Within GGA-PBEsol, N diffusion along the coincidence interface of Mo(110) with Ti(0001) (15:14 coincidence cell, rotation angle 0.4°, Ti strained by 1.4% and -0.6%) (remark: the same calculation in r2SCAN missed its lab check; an idealized interface; metastable, as the host can rebuild around the defect; a lower structure of the clean boundary exists) is found to have an energy of the substitutional N above the most stable state of N there of 2.98 eV.